| Formula | Case | Method | Remark | Lattice contribution to thermal conductivity at 300 K including boundary scattering with Lb = 20 nm [W/(m·K)] | Lattice contribution to thermal conductivity at 300 K including boundary scattering with Lb = 100 nm [W/(m·K)] | Lattice contribution to thermal conductivity at 300 K including boundary scattering with Lb = 1000 nm [W/(m·K)] |
|---|---|---|---|---|---|---|
| 3C-CSi | Ni_i, neutral, defect concentration 1 × 10²⁰ cm⁻³ | r2SCAN + T-matrix and Boltzmann transport | this method missed its lab check; may not be converged in the phonon mesh | 31.5 | 72.0 | 119 |